Relaxed structures from a DFT study of W substituting for Ru at the coincidence interface of RuAl(110) with Ti-terminated TiN(111)

They can include metastable forms and reference structures, such as a clean host or a free molecule. Learned potentials proposed many of the starting structures, and made any amorphous part.

A periodic cell (Al78N63Ru77Ti84W), relaxed in r2SCAN with the first 68 atoms held:
303
Lattice="-2.9827 8.4365 0 -17.8964 -4.2182 0 0.049 0.2962 22.4024" pbc="T T T"
N -12.57 -0.913 18.349
N -15.535 -0.338 18.343
N -14.607 4.693 18.337
N -14.542 -3.151 18.364
N -17.485 -2.55 18.403
N -9.612 -1.518 18.416
N -18.515 0.248 18.357
N -7.617 0.705 18.439
N -10.617 1.309 18.4
N -13.598 1.882 18.378
N -16.556 2.457 18.387
N -19.497 3.048 18.406
N -8.658 3.514 18.415
N -11.647 4.104 18.364
N -3.623 5.074 18.389
N -6.622 5.694 18.447
N -4.571 7.875 18.431
N -4.587 0.071 18.464
N -2.596 2.283 18.455
N -5.631 2.909 18.454
N -9.627 6.313 18.472
Ti -12.896 -2.577 19.523
Ti -15.791 -1.997 19.533
Ti -11.995 2.434 19.497
Ti -0.883 2.808 19.515
Ti -14.958 3.036 19.514
Ti -12.997 5.222 19.54
Ti -4.922 6.165 19.546
Ti -7.98 -0.923 19.558
Ti -10.929 -0.317 19.562
Ti -13.887 0.222 19.587
Ti -2.849 0.608 19.623
Ti -16.855 0.752 19.596
Ti -5.904 1.201 19.615
Ti -8.972 1.828 19.593
Ti -3.946 3.429 19.582
Ti -17.883 3.623 19.553
Ti -7.011 4.033 19.61
Ti -10.038 4.619 19.611
Ti -1.94 5.539 19.564
Ti -7.95 6.827 19.589
Ti -2.895 8.449 19.572
Ru -15.34 4.634 21.64
Ru -18.453 4.808 21.649
Ru -12.335 0.42 21.672
Ru -9.36 0.365 21.673
Ru -15.378 0.53 21.69
Ru -18.414 0.641 21.697
Ru -0.652 0.641 21.748
Ru -12.19 4.625 21.726
Ru -3.452 4.836 21.716
Ru -6.486 0.363 21.788
Ru -9.165 4.659 21.817
Ru -6.302 4.822 21.774
Al -10.859 -1.746 21.929
Al -13.932 -1.593 21.899
Al -17.003 -1.483 21.92
Ru -3.638 0.549 21.852
Al -13.752 2.548 21.922
Al -10.732 2.527 21.921
Al -16.845 2.63 21.941
Al -7.798 2.546 21.99
Al -4.996 2.647 22.024
Al -2.088 2.718 21.974
Al -19.919 2.755 21.967
Al -10.791 6.669 22.092
Al -4.99 6.977 22.1
Al -7.888 6.814 22.215
Al -16.928 -3.953 1.496
Ru -15.441 -1.874 1.532
Ru -12.424 -1.935 1.527
Al -16.936 0.245 1.506
Al -13.906 0.19 1.488
Al -10.91 0.157 1.505
Ru -15.399 2.309 1.54
Al -16.917 4.434 1.485
Al -13.893 4.378 1.501
Ru -9.436 -1.967 1.599
Ru -18.44 -1.843 1.584
Al -7.986 0.176 1.565
Al -2.057 0.267 1.617
Ru -12.385 2.272 1.555
Ru -9.42 2.283 1.596
Ru -6.467 2.318 1.643
Ru -18.422 2.358 1.556
Ru -3.512 2.355 1.635
Al -10.887 4.367 1.599
Al -4.969 4.452 1.637
Al -2.034 4.479 1.552
Ru -3.505 6.594 1.633
Al -5.008 0.223 1.67
Al -7.898 4.411 1.673
Ru -9.446 6.494 1.732
Ru -6.461 6.568 1.738
Al -13.922 -1.902 3.646
Ru -18.416 0.216 3.645
Ru -15.416 0.213 3.601
Ru -12.418 0.197 3.612
Ru -0.455 0.229 3.617
Ru -18.395 4.438 3.627
Ru -15.415 4.418 3.618
Al -16.907 -1.882 3.677
Al -10.939 -1.914 3.684
Ru -9.453 0.196 3.667
Ru -6.531 0.206 3.674
Al -19.881 2.315 3.722
Al -16.92 2.318 3.66
Al -13.918 2.307 3.654
Al -10.923 2.312 3.706
Al -2.005 2.327 3.741
Ru -12.438 4.403 3.662
Ru -9.444 4.423 3.731
Ru -3.489 4.426 3.736
Ru -3.496 0.228 3.764
Al -7.965 2.332 3.762
Al -4.985 2.327 3.785
Ru -6.453 4.452 3.783
Al -10.97 6.516 3.776
Al -7.956 6.544 3.835
Al -4.962 6.546 3.803
Al -1.782 0.201 5.635
Al -16.911 0.204 5.699
Al -13.928 0.209 5.673
Al -10.928 0.226 5.734
Al -5.182 0.224 5.694
Al -16.91 4.421 5.737
Ru -18.381 -1.904 5.819
Ru -15.408 -1.912 5.759
Ru -12.426 -1.892 5.767
Ru -9.463 -1.883 5.836
Al -7.978 0.231 5.821
Ru -18.395 2.3 5.805
Ru -15.424 2.319 5.756
Ru -12.45 2.332 5.774
Ru -9.46 2.346 5.846
Al -19.866 4.413 5.768
Al -13.934 4.437 5.752
Al -10.968 4.438 5.802
Al -1.986 4.395 5.806
Ru -6.481 2.355 5.892
Al -4.964 4.421 5.878
Al -7.978 4.457 5.863
Ru -9.477 6.542 5.891
Ru -3.463 6.501 5.866
Ru -3.476 2.107 6.07
Ru -6.467 6.734 6.072
W -3.426 0.192 7.704
Al -13.891 -1.91 7.835
Ru -15.418 0.186 7.772
Ru -12.444 0.248 7.775
Al -13.982 2.344 7.849
Al -16.854 -1.953 7.891
Al -10.94 -1.862 7.911
Ru -18.341 0.194 7.888
Ru -0.57 0.156 7.928
Ru -9.456 0.27 7.913
Al -16.904 2.321 7.887
Al -11.011 2.364 7.908
Ru -18.4 4.396 7.887
Ru -15.424 4.443 7.869
Ru -12.474 4.466 7.912
Ru -6.405 0.243 7.988
Al -19.859 2.27 7.97
Al -7.994 2.367 8.005
Al -1.821 2.371 8.039
Ru -3.437 4.346 7.967
Ru -9.527 4.445 7.968
Ru -6.51 4.482 7.976
Al -10.98 6.588 8.003
Al -5.083 2.409 8.083
Al -4.845 6.394 8.06
Al -8.094 6.481 8.074
Al -13.944 0.227 9.699
Al -16.822 0.073 9.828
Al -11.043 0.366 9.816
Al -19.763 4.325 9.94
Al -16.841 4.399 9.891
Al -14.034 4.497 9.924
Al -4.929 0.211 10.045
Al -7.983 0.35 9.976
Al -1.896 4.301 9.971
Al -5.015 4.422 9.989
Al -11.116 4.508 10.002
Al -8.097 4.488 10.008
Ru -15.208 -1.944 10.065
Ru -12.364 -1.758 10.126
Al -1.815 0.086 10.069
Ru -15.528 2.228 10.143
Ru -12.671 2.378 10.097
Ru -18.183 -2.022 10.178
Ru -9.489 -1.755 10.244
Ru -18.381 2.223 10.202
Ru -3.385 2.232 10.232
Ru -9.652 2.405 10.187
Ru -3.417 6.385 10.226
Ru -6.461 6.555 10.195
Ru -6.518 2.417 10.284
Ru -9.507 6.62 10.257
Ti -12.952 -2.581 12.301
Ti -16.003 -1.988 12.296
Ti -13.89 0.231 12.325
Ti -11.799 2.437 12.305
Ti -14.827 3.023 12.307
Ti -17.892 3.628 12.335
Ti -12.868 5.228 12.323
Ti -4.982 6.307 12.327
Ti -7.953 6.836 12.338
Ti -7.93 -1.063 12.358
Ti -10.877 -0.455 12.356
Ti -3.066 0.612 12.395
Ti -16.919 0.891 12.373
Ti -5.958 1.196 12.407
Ti -8.839 1.836 12.374
Ti -1.041 2.827 12.359
Ti -3.949 3.431 12.353
Ti -6.881 4.021 12.417
Ti -9.844 4.622 12.421
Ti -1.997 5.732 12.363
Ti -3.053 8.467 12.413
N -12.212 0.743 13.442
N -11.239 -2.084 13.476
N -14.268 -1.45 13.453
N -17.265 -0.819 13.49
N -9.243 0.138 13.499
N -1.37 1.169 13.52
N -15.216 1.362 13.469
N -18.213 1.982 13.531
N -13.18 3.541 13.499
N -2.339 4.007 13.513
N -16.207 4.148 13.462
N -5.278 4.597 13.529
N -19.238 4.775 13.466
N -8.24 5.175 13.543
N -11.221 5.747 13.517
N -6.285 -0.47 13.569
N -4.313 1.772 13.553
N -7.231 2.364 13.582
N -10.19 2.952 13.551
N -3.324 6.807 13.561
N -6.302 7.392 13.576
Ti -14.587 -3.134 14.645
Ti -17.562 -2.521 14.693
Ti -9.576 -1.544 14.702
Ti -12.574 -0.93 14.674
Ti -15.573 -0.32 14.67
Ti -18.568 0.301 14.707
Ti -7.615 0.677 14.747
Ti -10.569 1.275 14.69
Ti -13.542 1.863 14.657
Ti -2.646 2.299 14.723
Ti -16.533 2.492 14.68
Ti -19.524 3.115 14.712
Ti -11.567 4.094 14.726
Ti -14.567 4.701 14.674
Ti -3.64 5.131 14.716
Ti -6.616 5.711 14.73
Ti -9.577 6.296 14.734
Ti -4.642 0.084 14.776
Ti -5.603 2.894 14.761
Ti -8.572 3.499 14.769
Ti -4.632 7.932 14.754
N -12.905 -2.605 15.908
N -15.883 -2.003 15.924
N -10.922 -0.39 15.935
N -13.902 0.207 15.91
N -16.88 0.807 15.929
N -11.912 2.414 15.934
N -14.894 3.014 15.916
N -17.873 3.626 15.934
N -12.91 5.236 15.937
N -7.934 -0.99 15.981
N -2.972 0.624 15.996
N -5.949 1.225 16.009
N -8.929 1.82 15.979
N -0.977 2.823 15.957
N -3.963 3.431 15.984
N -6.943 4.043 16.001
N -9.927 4.642 15.983
N -1.971 5.638 15.961
N -4.957 6.248 15.99
N -7.935 6.849 16.008
N -2.964 8.451 15.963
Ti -14.213 -1.465 17.145
Ti -13.266 3.558 17.149
Ti -11.24 -2.057 17.172
Ti -17.205 -0.875 17.17
Ti -6.282 -0.45 17.242
Ti -9.281 0.164 17.215
Ti -12.26 0.759 17.183
Ti -1.291 1.14 17.23
Ti -15.221 1.345 17.19
Ti -18.197 1.922 17.2
Ti -7.271 2.356 17.242
Ti -10.273 2.962 17.191
Ti -2.313 3.942 17.21
Ti -16.231 4.163 17.156
Ti -5.304 4.565 17.238
Ti -19.193 4.759 17.195
Ti -11.269 5.781 17.224
Ti -3.269 6.755 17.215
Ti -6.265 7.377 17.249
Ti -4.268 1.754 17.273
Ti -8.297 5.193 17.259

A periodic cell (Al78N63Ru77Ti84W), relaxed in r2SCAN with the first 68 atoms held:
303
Lattice="-2.9827 8.4365 0 -17.8964 -4.2182 0 0.049 0.2962 22.4024" pbc="T T T"
N -12.57 -0.913 18.349
N -15.535 -0.338 18.343
N -14.607 4.693 18.337
N -14.542 -3.151 18.364
N -17.485 -2.55 18.403
N -9.612 -1.518 18.416
N -18.515 0.248 18.357
N -7.617 0.705 18.439
N -10.617 1.309 18.4
N -13.598 1.882 18.378
N -16.556 2.457 18.387
N -19.497 3.048 18.406
N -8.658 3.514 18.415
N -11.647 4.104 18.364
N -3.623 5.074 18.389
N -6.622 5.694 18.447
N -4.571 7.875 18.431
N -4.587 0.071 18.464
N -2.596 2.283 18.455
N -5.631 2.909 18.454
N -9.627 6.313 18.472
Ti -12.896 -2.577 19.523
Ti -15.791 -1.997 19.533
Ti -11.995 2.434 19.497
Ti -0.883 2.808 19.515
Ti -14.958 3.036 19.514
Ti -12.997 5.222 19.54
Ti -4.922 6.165 19.546
Ti -7.98 -0.923 19.558
Ti -10.929 -0.317 19.562
Ti -13.887 0.222 19.587
Ti -2.849 0.608 19.623
Ti -16.855 0.752 19.596
Ti -5.904 1.201 19.615
Ti -8.972 1.828 19.593
Ti -3.946 3.429 19.582
Ti -17.883 3.623 19.553
Ti -7.011 4.033 19.61
Ti -10.038 4.619 19.611
Ti -1.94 5.539 19.564
Ti -7.95 6.827 19.589
Ti -2.895 8.449 19.572
Ru -15.34 4.634 21.64
Ru -18.453 4.808 21.649
Ru -12.335 0.42 21.672
Ru -9.36 0.365 21.673
Ru -15.378 0.53 21.69
Ru -18.414 0.641 21.697
Ru -0.652 0.641 21.748
Ru -12.19 4.625 21.726
Ru -3.452 4.836 21.716
Ru -6.486 0.363 21.788
Ru -9.165 4.659 21.817
Ru -6.302 4.822 21.774
Al -10.859 -1.746 21.929
Al -13.932 -1.593 21.899
Al -17.003 -1.483 21.92
Ru -3.638 0.549 21.852
Al -13.752 2.548 21.922
Al -10.732 2.527 21.921
Al -16.845 2.63 21.941
Al -7.798 2.546 21.99
Al -4.996 2.647 22.024
Al -2.088 2.718 21.974
Al -19.919 2.755 21.967
Al -10.791 6.669 22.092
Al -4.99 6.977 22.1
Al -7.888 6.814 22.215
Al -16.953 -3.951 1.534
Ru -15.446 -1.878 1.533
Ru -12.423 -1.934 1.525
Al -16.933 0.247 1.503
Al -13.91 0.187 1.488
Al -10.906 0.158 1.508
Ru -15.397 2.31 1.542
Al -16.913 4.438 1.484
Al -13.889 4.382 1.501
Al -2.006 4.485 1.51
Ru -9.432 -1.957 1.598
Ru -18.439 -1.843 1.584
Al -7.951 0.181 1.612
Al -2.048 0.265 1.633
Ru -12.389 2.268 1.554
Ru -9.418 2.281 1.595
Ru -6.46 2.314 1.647
Ru -18.418 2.368 1.558
Ru -3.505 2.352 1.631
Al -10.909 4.367 1.563
Al -4.974 4.452 1.617
Ru -3.502 6.6 1.635
Al -5.011 0.221 1.693
Al -7.89 4.409 1.655
Ru -9.443 6.503 1.731
Ru -6.459 6.566 1.738
Al -13.921 -1.901 3.64
Ru -18.408 0.225 3.639
Ru -15.422 0.21 3.604
Ru -12.424 0.194 3.61
Ru -18.393 4.445 3.63
Ru -15.41 4.421 3.617
Ru -3.432 4.446 3.641
Al -16.92 -1.894 3.679
Al -10.932 -1.907 3.683
Ru -9.444 0.205 3.674
Ru -0.505 0.225 3.692
Al -19.877 2.347 3.719
Al -16.912 2.325 3.661
Al -13.917 2.308 3.659
Al -10.935 2.301 3.704
Al -1.996 2.315 3.743
Ru -12.437 4.409 3.66
Ru -9.493 4.419 3.658
Ru -6.471 0.231 3.776
Ru -3.492 0.206 3.784
Al -7.957 2.322 3.761
Al -4.972 2.328 3.783
Ru -6.455 4.432 3.764
Al -10.964 6.548 3.778
Al -7.954 6.547 3.836
Al -4.961 6.546 3.805
Al -16.921 0.197 5.707
Al -13.927 0.214 5.673
Al -10.937 0.219 5.727
Al -16.901 4.422 5.735
Al -8.167 4.445 5.664
Al -4.765 4.423 5.676
Ru -18.386 -1.921 5.82
Ru -15.401 -1.908 5.755
Ru -12.429 -1.894 5.761
Ru -9.459 -1.878 5.838
Al -7.971 0.245 5.842
Al -1.973 0.186 5.846
Ru -18.392 2.305 5.803
Ru -15.427 2.318 5.762
Ru -12.443 2.337 5.778
Ru -9.465 2.329 5.846
Al -19.864 4.423 5.77
Al -13.925 4.438 5.754
Al -10.966 4.449 5.802
Al -1.975 4.41 5.787
Al -4.978 0.222 5.894
Ru -3.47 2.288 5.881
Ru -3.453 6.539 5.861
Ru -9.467 6.581 5.893
Ru -6.473 2.535 6.081
Ru -6.459 6.344 6.075
W -6.505 4.443 7.705
Al -13.883 -1.906 7.835
Ru -15.421 0.19 7.772
Ru -12.447 0.253 7.775
Al -13.975 2.348 7.849
Al -16.842 -1.936 7.887
Al -10.956 -1.885 7.905
Ru -18.389 0.154 7.882
Ru -9.504 0.233 7.922
Ru -0.428 0.189 7.939
Al -16.919 2.296 7.893
Al -11 2.382 7.913
Ru -18.366 4.399 7.881
Ru -15.417 4.433 7.869
Ru -12.443 4.47 7.919
Ru -3.43 0.152 7.986
Ru -6.501 0.293 7.997
Al -19.847 2.27 7.97
Al -1.948 2.268 7.979
Ru -3.528 4.394 7.954
Ru -9.394 4.477 7.955
Al -10.969 6.589 8.002
Al -4.85 2.221 8.086
Al -8.121 2.272 8.068
Al -4.827 6.588 8.059
Al -8.083 6.672 8.075
Al -13.945 0.235 9.699
Al -16.841 0.077 9.816
Al -11.064 0.372 9.83
Al -1.927 4.299 9.942
Al -16.836 4.4 9.893
Al -14.03 4.499 9.924
Al -1.836 0.105 10.014
Al -4.9 0.2 10.031
Al -8.007 0.352 10.009
Al -19.731 4.34 9.953
Al -4.976 4.413 10.005
Al -11.089 4.524 9.994
Ru -15.207 -1.934 10.065
Ru -12.367 -1.76 10.127
Ru -15.53 2.226 10.142
Ru -12.671 2.39 10.099
Al -8.123 4.504 10.064
Ru -18.194 -2.016 10.168
Ru -9.493 -1.761 10.246
Ru -18.382 2.211 10.203
Ru -9.665 2.414 10.199
Ru -6.495 2.428 10.236
Ru -3.413 6.414 10.232
Ru -6.456 6.478 10.189
Ru -9.507 6.647 10.248
Ru -3.364 2.237 10.275
Ti -12.952 -2.583 12.302
Ti -16.007 -1.99 12.294
Ti -13.887 0.229 12.325
Ti -11.803 2.436 12.309
Ti -1.044 2.824 12.344
Ti -14.826 3.022 12.305
Ti -17.892 3.628 12.335
Ti -12.866 5.227 12.323
Ti -4.981 6.301 12.328
Ti -7.951 6.827 12.333
Ti -7.927 -1.062 12.365
Ti -10.873 -0.458 12.36
Ti -3.062 0.617 12.394
Ti -16.916 0.89 12.368
Ti -5.963 1.196 12.379
Ti -8.842 1.831 12.387
Ti -3.95 3.432 12.379
Ti -6.877 4.024 12.416
Ti -9.85 4.62 12.433
Ti -1.996 5.734 12.358
Ti -3.059 8.466 12.406
N -12.211 0.741 13.444
N -11.238 -2.086 13.478
N -14.268 -1.451 13.453
N -17.266 -0.819 13.486
N -9.243 0.136 13.505
N -1.369 1.169 13.517
N -15.215 1.361 13.468
N -18.213 1.981 13.528
N -13.181 3.54 13.501
N -2.337 4.008 13.513
N -16.207 4.146 13.461
N -5.278 4.599 13.534
N -19.241 4.773 13.464
N -8.24 5.173 13.544
N -11.223 5.747 13.522
N -6.282 -0.467 13.565
N -4.316 1.767 13.551
N -7.23 2.362 13.574
N -10.191 2.949 13.555
N -3.322 6.807 13.562
N -6.304 7.392 13.57
Ti -14.587 -3.135 14.644
Ti -17.564 -2.521 14.689
Ti -9.574 -1.546 14.705
Ti -12.574 -0.931 14.675
Ti -15.573 -0.322 14.669
Ti -18.568 0.3 14.704
Ti -7.612 0.678 14.747
Ti -10.572 1.275 14.695
Ti -13.543 1.861 14.658
Ti -2.643 2.297 14.725
Ti -16.534 2.491 14.678
Ti -19.525 3.115 14.71
Ti -11.566 4.092 14.728
Ti -14.568 4.699 14.674
Ti -3.64 5.134 14.722
Ti -6.615 5.711 14.729
Ti -9.576 6.295 14.736
Ti -4.642 0.085 14.772
Ti -5.607 2.891 14.759
Ti -8.572 3.499 14.77
Ti -4.632 7.93 14.751
N -12.906 -2.606 15.908
N -15.883 -2.004 15.923
N -10.922 -0.392 15.936
N -13.902 0.206 15.91
N -16.88 0.807 15.928
N -11.913 2.413 15.936
N -14.895 3.013 15.916
N -17.873 3.625 15.933
N -12.91 5.235 15.938
N -7.933 -0.99 15.982
N -2.972 0.623 15.995
N -5.949 1.225 16.008
N -8.928 1.82 15.98
N -0.976 2.823 15.957
N -3.964 3.43 15.985
N -6.943 4.042 16.001
N -9.926 4.642 15.983
N -1.97 5.637 15.96
N -4.957 6.249 15.99
N -7.935 6.849 16.006
N -2.964 8.452 15.962
Ti -14.213 -1.466 17.145
Ti -13.266 3.557 17.15
Ti -11.241 -2.057 17.172
Ti -17.205 -0.876 17.169
Ti -6.282 -0.45 17.242
Ti -9.281 0.164 17.215
Ti -12.261 0.759 17.184
Ti -1.291 1.14 17.229
Ti -15.222 1.345 17.19
Ti -18.197 1.922 17.199
Ti -7.27 2.355 17.242
Ti -10.272 2.962 17.192
Ti -2.312 3.941 17.21
Ti -16.231 4.162 17.156
Ti -5.304 4.565 17.239
Ti -19.193 4.759 17.194
Ti -11.268 5.781 17.225
Ti -3.269 6.755 17.215
Ti -6.265 7.377 17.248
Ti -4.268 1.754 17.272
Ti -8.296 5.194 17.26

A periodic cell (Al78N63Ru77Ti84W), relaxed in r2SCAN with the first 68 atoms held:
303
Lattice="-2.9827 8.4365 0 -17.8964 -4.2182 0 0.049 0.2962 22.4024" pbc="T T T"
N -12.57 -0.913 18.349
N -15.535 -0.338 18.343
N -14.607 4.693 18.337
N -14.542 -3.151 18.364
N -17.485 -2.55 18.403
N -9.612 -1.518 18.416
N -18.515 0.248 18.357
N -7.617 0.705 18.439
N -10.617 1.309 18.4
N -13.598 1.882 18.378
N -16.556 2.457 18.387
N -19.497 3.048 18.406
N -8.658 3.514 18.415
N -11.647 4.104 18.364
N -3.623 5.074 18.389
N -6.622 5.694 18.447
N -4.571 7.875 18.431
N -4.587 0.071 18.464
N -2.596 2.283 18.455
N -5.631 2.909 18.454
N -9.627 6.313 18.472
Ti -12.896 -2.577 19.523
Ti -15.791 -1.997 19.533
Ti -11.995 2.434 19.497
Ti -0.883 2.808 19.515
Ti -14.958 3.036 19.514
Ti -12.997 5.222 19.54
Ti -4.922 6.165 19.546
Ti -7.98 -0.923 19.558
Ti -10.929 -0.317 19.562
Ti -13.887 0.222 19.587
Ti -2.849 0.608 19.623
Ti -16.855 0.752 19.596
Ti -5.904 1.201 19.615
Ti -8.972 1.828 19.593
Ti -3.946 3.429 19.582
Ti -17.883 3.623 19.553
Ti -7.011 4.033 19.61
Ti -10.038 4.619 19.611
Ti -1.94 5.539 19.564
Ti -7.95 6.827 19.589
Ti -2.895 8.449 19.572
Ru -15.34 4.634 21.64
Ru -18.453 4.808 21.649
Ru -12.335 0.42 21.672
Ru -9.36 0.365 21.673
Ru -15.378 0.53 21.69
Ru -18.414 0.641 21.697
Ru -0.652 0.641 21.748
Ru -12.19 4.625 21.726
Ru -3.452 4.836 21.716
Ru -6.486 0.363 21.788
Ru -9.165 4.659 21.817
Ru -6.302 4.822 21.774
Al -10.859 -1.746 21.929
Al -13.932 -1.593 21.899
Al -17.003 -1.483 21.92
Ru -3.638 0.549 21.852
Al -13.752 2.548 21.922
Al -10.732 2.527 21.921
Al -16.845 2.63 21.941
Al -7.798 2.546 21.99
Al -4.996 2.647 22.024
Al -2.088 2.718 21.974
Al -19.919 2.755 21.967
Al -10.791 6.669 22.092
Al -4.99 6.977 22.1
Al -7.888 6.814 22.215
Al -16.954 -3.952 1.536
Ru -15.447 -1.879 1.534
Ru -12.423 -1.936 1.524
Al -16.936 0.246 1.511
Al -13.908 0.187 1.494
Al -10.906 0.155 1.509
Ru -15.397 2.307 1.534
Ru -12.378 2.271 1.545
Al -16.918 4.434 1.487
Al -13.886 4.379 1.499
Al -2.028 4.484 1.548
Ru -9.427 -1.962 1.599
Ru -18.442 -1.84 1.587
Al -7.953 0.175 1.6
Al -2.043 0.269 1.626
Ru -9.411 2.277 1.597
Ru -6.459 2.312 1.645
Ru -18.425 2.361 1.552
Ru -3.507 2.356 1.634
Al -10.879 4.365 1.593
Al -4.962 4.454 1.626
Ru -3.508 6.601 1.633
Al -5.014 0.22 1.676
Al -7.899 4.404 1.662
Ru -9.438 6.494 1.733
Ru -6.462 6.566 1.733
Al -13.923 -1.909 3.646
Ru -15.421 0.205 3.609
Ru -12.416 0.188 3.614
Al -16.917 2.321 3.641
Al -13.894 2.302 3.627
Ru -18.402 4.436 3.63
Ru -15.406 4.417 3.61
Al -16.92 -1.892 3.688
Al -10.93 -1.916 3.677
Ru -18.417 0.22 3.657
Ru -9.438 0.193 3.671
Ru -6.471 0.205 3.745
Ru -0.509 0.235 3.697
Al -19.892 2.338 3.704
Al -10.919 2.302 3.698
Ru -12.418 4.406 3.655
Ru -9.436 4.413 3.732
Ru -3.481 4.445 3.716
Ru -3.493 0.228 3.752
Al -7.95 2.312 3.758
Al -4.975 2.328 3.781
Al -2.004 2.332 3.751
Ru -6.454 4.43 3.752
Al -10.948 6.525 3.774
Al -7.953 6.538 3.833
Al -4.976 6.553 3.784
Al -16.921 0.201 5.727
Al -13.924 0.195 5.684
Al -10.924 0.22 5.731
Ru -15.39 2.315 5.702
Al -16.901 4.421 5.725
Al -13.912 4.435 5.734
Ru -15.407 -1.92 5.768
Ru -12.414 -1.901 5.759
Ru -9.449 -1.884 5.83
Al -7.963 0.223 5.823
Al -1.982 0.214 5.837
Ru -18.399 2.299 5.772
Ru -12.433 2.329 5.764
Ru -9.45 2.341 5.842
Al -19.875 4.42 5.778
Al -10.953 4.439 5.802
Al -1.976 4.417 5.824
Ru -3.493 6.524 5.821
Ru -18.39 -1.895 5.851
Al -4.971 0.216 5.869
Ru -6.472 2.326 5.89
Ru -3.477 2.314 5.887
Al -7.962 4.441 5.856
Al -4.969 4.419 5.857
Ru -6.459 6.541 5.9
Ru -9.461 6.551 5.894
Al -16.817 2.341 7.715
Al -13.877 -1.911 7.818
Ru -15.429 0.173 7.793
Ru -12.436 0.249 7.778
Al -19.935 2.314 7.831
Al -13.973 2.327 7.823
Al -16.85 -1.967 7.894
Al -10.926 -1.855 7.9
Ru -0.467 0.171 7.931
Ru -9.462 0.275 7.906
Al -11 2.376 7.904
Ru -18.357 4.358 7.91
Ru -15.39 4.446 7.851
Ru -12.463 4.461 7.905
Ru -6.479 0.241 7.977
Ru -3.452 0.186 7.987
Al -4.969 2.31 8.018
Al -1.946 2.282 7.989
Al -7.99 2.369 8.006
Ru -6.477 4.44 7.975
Ru -3.453 4.389 7.961
Ru -9.497 4.47 7.955
Al -4.94 6.503 7.996
Al -10.971 6.585 7.997
Al -7.97 6.554 8.013
Ru -18.362 0.282 8.078
Al -13.926 0.21 9.694
Al -11.033 0.373 9.815
Al -16.677 -0.126 9.924
Al -19.749 4.349 9.945
Al -16.761 4.434 9.891
Al -14.01 4.497 9.917
Al -1.833 0.064 10.008
Al -4.952 0.166 10.01
Al -7.984 0.355 9.982
W -18.265 2.063 10.002
Al -2.06 4.168 10.04
Al -4.979 4.417 9.978
Al -11.108 4.508 9.989
Al -8.079 4.488 9.988
Ru -15.152 -2.007 10.074
Ru -12.334 -1.764 10.122
Ru -15.664 2.2 10.102
Ru -12.704 2.372 10.097
Ru -18.218 -2.049 10.181
Ru -9.474 -1.754 10.236
Ru -9.657 2.415 10.182
Ru -3.319 6.401 10.196
Ru -6.439 6.507 10.219
Ru -9.495 6.606 10.239
Ru -3.434 2.162 10.27
Ru -6.495 2.412 10.272
Ti -12.96 -2.573 12.309
Ti -16.006 -1.982 12.305
Ti -7.927 -1.066 12.35
Ti -13.91 0.233 12.318
Ti -11.806 2.436 12.298
Ti -14.84 3.029 12.309
Ti -17.899 3.637 12.321
Ti -12.875 5.229 12.318
Ti -4.975 6.305 12.324
Ti -7.949 6.826 12.329
Ti -10.88 -0.452 12.356
Ti -3.059 0.613 12.381
Ti -16.952 0.891 12.399
Ti -5.952 1.193 12.392
Ti -8.839 1.833 12.371
Ti -1.041 2.834 12.366
Ti -3.959 3.425 12.375
Ti -6.875 4.016 12.399
Ti -9.845 4.621 12.413
Ti -1.993 5.722 12.394
Ti -3.054 8.471 12.408
N -12.219 0.744 13.436
N -16.261 -3.658 13.466
N -11.242 -2.081 13.476
N -14.274 -1.445 13.457
N -17.269 -0.819 13.505
N -9.243 0.137 13.494
N -1.372 1.17 13.52
N -15.227 1.369 13.464
N -10.194 2.951 13.544
N -13.188 3.542 13.488
N -2.344 4.006 13.526
N -16.217 4.15 13.454
N -5.282 4.597 13.53
N -8.239 5.17 13.535
N -11.223 5.746 13.511
N -6.284 -0.472 13.562
N -4.312 1.765 13.557
N -18.224 1.988 13.55
N -7.23 2.36 13.574
N -3.322 6.807 13.56
N -6.3 7.387 13.571
Ti -14.586 -3.135 14.645
Ti -17.563 -2.52 14.692
Ti -9.577 -1.544 14.698
Ti -12.577 -0.927 14.674
Ti -15.573 -0.315 14.676
Ti -18.573 0.3 14.722
Ti -7.614 0.674 14.741
Ti -10.569 1.276 14.688
Ti -13.546 1.863 14.653
Ti -2.648 2.294 14.729
Ti -16.543 2.5 14.678
Ti -19.53 3.12 14.715
Ti -11.572 4.093 14.72
Ti -14.571 4.703 14.672
Ti -3.646 5.131 14.726
Ti -6.617 5.705 14.725
Ti -9.579 6.295 14.73
Ti -4.642 0.081 14.769
Ti -5.611 2.892 14.762
Ti -8.575 3.497 14.762
Ti -4.633 7.928 14.751
N -12.908 -2.603 15.909
N -15.884 -2.002 15.925
N -10.922 -0.39 15.932
N -13.903 0.209 15.91
N -16.88 0.81 15.934
N -11.915 2.414 15.93
N -14.897 3.015 15.914
N -17.875 3.628 15.934
N -12.911 5.235 15.934
N -7.935 -0.991 15.978
N -2.973 0.622 15.995
N -5.95 1.222 16.007
N -8.929 1.819 15.976
N -0.978 2.822 15.962
N -3.966 3.429 15.986
N -6.946 4.041 16
N -9.929 4.64 15.978
N -1.974 5.64 15.966
N -4.96 6.248 15.99
N -7.936 6.847 16.004
N -2.966 8.452 15.964
Ti -14.213 -1.464 17.146
Ti -13.266 3.558 17.149
Ti -11.242 -2.057 17.169
Ti -17.206 -0.875 17.175
Ti -6.283 -0.451 17.24
Ti -9.282 0.164 17.213
Ti -12.262 0.76 17.181
Ti -1.291 1.139 17.229
Ti -15.222 1.346 17.191
Ti -18.197 1.922 17.2
Ti -7.273 2.355 17.24
Ti -10.274 2.962 17.189
Ti -2.315 3.941 17.214
Ti -16.23 4.164 17.157
Ti -5.304 4.564 17.238
Ti -19.193 4.76 17.195
Ti -11.269 5.78 17.223
Ti -3.27 6.754 17.218
Ti -6.267 7.377 17.247
Ti -4.27 1.753 17.273
Ti -8.296 5.192 17.258
